Within r2SCAN+rVV10, a surface O atom (bonded to 2 Al, and to Al of the adsorbate; level with the adsorbate-free surface's top heavy atom; one of 2 alike) beside the adsorbed product of the step O-H* + O-AlEt2* → (O)2AlEt* + C2H6 (earlier: AlEt3 monomer binds at O-H and loses Et as C2H6) on hydroxyl-terminated α-Al$_2$O$_3$(0001) at a bridging OH coverage of 15.3 nm⁻² (adsorption density 0.73 nm⁻²) (remark: the product may have lower forms) is found to have a length of the shortest oxygen–aluminum bond of 1.78 Å, a largest bonded O–Al distance of 1.89 Å and an interatomic distance of the O-Al bond (substrate to adsorbate) of 1.73 Å.